{"formula": "K3Na8Fe(NO3)2(SO4)6·6H2O", "sg": "R-3", "xc": "r2SCAN+U+rVV10", "single-crystal elastic constant C11 [GPa]": 55.8, "single-crystal elastic constant C12 [GPa]": 21.3, "single-crystal elastic constant C13 [GPa]": 24.1, "single-crystal elastic constant C33 [GPa]": 59.5, "single-crystal elastic constant C44 [GPa]": 16.4, "single-crystal elastic constant C14 [GPa]": 4.2}